Computed values

Q: What does PBE+U give for double perovskite MnNiO6Pr2?
A: The atomic volume is 11.9 A^3/atom.